Formula & Space group & System & Method & Remark & Surface energy [J/m²] \\
\hline
Sc$_{5}$SiTe$_{5}$ & No. 12 & (010) surface plane & r2SCAN & - & 0.39 \\
A15 Ta$_{3}$Au & No. 223 & (321) surface plane & r2SCAN & - & 2.54 \\
Ga$_{4}$GeSb$_{2}$Se & No. 121 & (112) surface plane & r2SCAN+rVV10 & may be polar & 0.75 \\
Cu$_{2}$ZnSiSeS$_{3}$ & No. 1 & (011) surface plane & r2SCAN & - & 0.47 \\
Sc$_{8}$RuAg$_{2}$ & No. 12 & (20$\bar{1}$) surface plane & r2SCAN & - & 1.30 \\
Ti$_{2}$Pd$_{2}$Au & No. 63 & (001) surface plane & PBEsol & - & 1.74 \\
HgCrTeO$_{6}$ & No. 15 & (11$\bar{2}$) surface plane & r2SCAN & - & 0.52 \\
CaSb$_{4}$Te$_{7}$ & No. 164 & (10$\bar{1}$3) surface plane & r2SCAN+rVV10 & - & 0.43 \\
AgCd$_{2}$AlSe$_{4}$ & No. 121 & (001) surface plane & r2SCAN+rVV10 & - & 0.55 \\
C38-type manganese aluminum germanide & - & (100) surface plane & r2SCAN & - & 1.30 \\
Zr$_{3}$In & No. 123 & (211) surface plane & r2SCAN+rVV10 & - & 1.87 \\
lithium nitrate(01$\bar{1}$8) surface & R$\bar{3}$c & - & r2SCAN+rVV10 & - & 0.43 \\
Li$_{2}$MgIn$_{8}$ & No. 123 & (001) surface plane & r2SCAN & - & 0.50 \\
L10 PdAu & P4/mmm & (201) surface & r2SCAN & - & 1.40 \\
Ba$_{2}$YbNbO$_{6}$ (barium ytterbium niobate) & No. 225 & (210) surface plane & r2SCAN & - & 1.26 \\
HfOS (hafnium oxysulfide) & No. 198 & (221) surface plane & r2SCAN+rVV10 & - & 1.23 \\
CaCd(CO3)2 & R-3 & (10-14) surface & r2SCAN & - & 0.50 \\
Sc$_{2}$SbP & No. 194 & (10$\bar{1}$1) surface plane & r2SCAN & - & 1.13 \\
Al$_{2}$SbAs & No. 115 & (113) surface plane & r2SCAN+rVV10 & - & 0.91 \\
Nd$_{2}$Co$_{2}$In & No. 65 & (041) surface plane & r2SCAN & - & 1.05 \\
Mg$_{2}$Hg & No. 62 & (100) surface plane & PBEsol & - & 0.75 \\
Zr$_{2}$TcCo & No. 225 & (111) surface plane & r2SCAN & - & 2.34 \\
Ta$_{2}$Ga & No. 140 & (211) surface plane & r2SCAN & - & 2.56 \\
Co3Pd8 & C2/m & (31-2) surface & r2SCAN & - & 1.52 \\
Rh$_{2}$HfSi & No. 63 & (131) surface plane & r2SCAN & - & 2.02 \\
Lu$_{2}$NS & No. 194 & (10$\bar{1}$2) surface plane & r2SCAN & - & 1.40 \\
Th$_{5}$CoSb$_{3}$ & No. 193 & (11$\bar{2}$0) surface plane & r2SCAN+rVV10 & - & 1.16 \\
CaNiIn$_{3}$ & No. 62 & (001) surface plane, non-spin-polarized & r2SCAN & - & 0.93 \\
Sr$_{2}$Ho$_{3}$Se$_{6}$ & No. 12 & (131) surface plane & r2SCAN+rVV10 & - & 0.61 \\
Mg$_{6}$NiO$_{8}$ & No. 225 & (211) surface plane, non-spin-polarized & r2SCAN+U & - & 2.43 \\
ErCdGa & No. 189 & (10$\bar{1}$0) surface plane & r2SCAN & - & 1.42 \\
TaTc & No. 221 & (110) surface plane & r2SCAN & - & 3.23 \\